DFT results

Task: estimate the r²SCAN result for Co2WMoO8 (C2/m).
Answer: largest spin moment on one atom 2.710 μB

Task: estimate the GGA-PBE result for AlBi2FeO6 (R3) (+2.4% biaxial strain parallel to (11-20)).
Answer: largest spin moment on one atom 3.912 μB, energy relative to the unstrained cell 5.890 meV/atom and mean in-plane stress, positive in tension 2.963 GPa

Q: What does GGA-PBEsol give for BaCl2CuF2 (R-3m)?
A: The largest spin moment on one atom is 0.465 μB.

Task: estimate the HSE result for CuO6Sn2Zn (R3).
Answer: largest spin moment on one atom 0.692 μB